DFT results

[r2SCAN] W₂B [No. 140]: cell parameter a = 5.562 angstrom, lattice parameter c = 4.757 angstrom, crystallographic density Dx = 17.09 g cm⁻³, average nearest-neighbor distance ⟨dNN⟩ = 2.381 angstrom, mean interatomic distance between tungsten and its 15 nearest neighbouring atoms = 2.761 angstrom; vs expt.: a = 5.564 Å (tetragonal), density 17.09 g/cm³ (tetragonal, theoretical (X-ray) density)
[LDA] BaSrFeRuO₆ [No. 166], 2/2 SL (remark: doubtful: it includes the strain energy of another functional's geometry): formation energy per atom = -2.4 eV/atom
[AM05] YSi3 [Cmcm]: near-Fermi-level density of states (DOS, window half-width ≈ 0.4 eV) = 0.348 states/eV per atom
[BEEF-vdW] MnCr [Pm-3m], 1 + 1 superlattice: magnetization M = 0.2 μ_B/atom
[HSE06+D3] GaSe, sheet, bilayer, 0° twist, Se over deeper-lying Se: cell parameter a = 3.773 angstrom, average nearest-neighbor distance ⟨dNN⟩ = 2.454 angstrom, vertical height h between the lowest and highest atoms = 12.92 angstrom, interlayer separation d (center to center) = 8.175 angstrom
[r2SCAN] Zr6CN [P312]: formation energy per atom = -0.8 eV/atom
[r2SCAN] ZrSnGe₂O₈ [No. 65], 1/1 SL: formation energy per atom = -2.3 eV/atom
[MACE-MPA-0 (machine-learned potential)] ZnSiP₂ [No. 160]: formation energy per atom = -0.2 eV/atom; vs expt.: ZnSiP2 (I-42d): formation enthalpy -123.9 kJ/mol
[r2SCAN] YGe₂ [No. 191]: formation energy per atom = -0.5 eV/atom
[LAK] Cs₂LaReN₄ [No. 82] (remark: doubtful: it includes the strain energy of another functional's geometry): formation energy per atom = -0.8 eV/atom
[LDA] MgCoNiIn [No. 216]: calculated electronic band gap = 0.0 eV
[PET-OMat-S (machine-learned potential)] MnFeCo2Si2 [P21/c], 2 + 2 superlattice: formation energy per atom = -0.4 eV/atom